First-principles data

## β-Si3N4(0001) with 6.0 NH2/nm² and 6.0 NH/nm², band of the N-H stretch of hydrogen-bonded NH2 bonded to Si (one mode per cell) at the reacting site after the step N-H* + Hf(NMe2)4 → N-Hf(NMe2)3* + HNMe2, lateral cell size 1.5 nm²
r²SCAN+rVV10 results
remark: such values missed their lab check in r2SCAN+rVV10; the product may have lower forms; rough for a hydrogen-bonded group
anharmonic wavenumber (Morse estimate): 3206 cm-1